DFT results

Crystal	Case	Functional	Remark	Fermi-referenced Mo 3d5/2 XPS binding energy calibrated to a single measured peak [eV]	Molybdenum 3d5/2 core-electron binding energy shift (ΔCEBE) from the same level in the substrate [eV]
clean Mo(110)	surface Mo atom (bonded to 10 Mo, and to B of the adsorbate; level with the adsorbate-free surface's top heavy atom) beside the adsorbed product of the step BCl3 → BCl2* + Cl*, adsorption density 0.89 nm⁻²	PBEsol ΔSCF on r²SCAN+rVV10 geometries	its lab check passed, but had no case like this; the product may have lower forms	227.52	-0.38